Calculated properties

When Mo_{Ir} in CuAu-type NbIr (1 of 16 replaced) is calculated with r2SCAN meta-GGA, the lattice constant a is 2.878 Å, the lattice constant c is 3.856 Å, the mean distance from the doped site to its 12 nearest neighbours is 2.886 Å and the change in volume per atom is 0.788 %.